Simulation summary

formula	symmetry	case	theory	average volume per atom [Å^3/atom]
hexagonal BaRh$_{3}$B$_{2}$	P6/mmm	+2% biaxial strain in the (0001) plane	PBEsol	14.2
tetragonal RbKSe	P4/nmm	-	AM05	37.6
monoclinic Sr$_{2}$HgO$_{2}$Cl$_{2}$	C2/m	-	PBEsol	21.6
D03 Cu$_{3}$Al	-	-1.5% uniaxial strain along [111]	HSE06	12.4
orthorhombic Ti$_{3}$Mn	Immm	at 6 GPa	HSE06	14.5
orthorhombic ordered In$_{0.75}$Al$_{0.25}$P$_{0.75}$Sb$_{0.25}$	Pmm2	+1% biaxial strain in the (100) plane	PET-OMat-S+D3(BJ) (machine-learned potential)	26.6
chalcopyrite CuBSe$_{2}$	-	-	r2SCAN	16.9
cubic SiC$_{2}$N$_{4}$	Pn$\bar{3}$m	at 1 GPa	r2SCAN+D4	20.7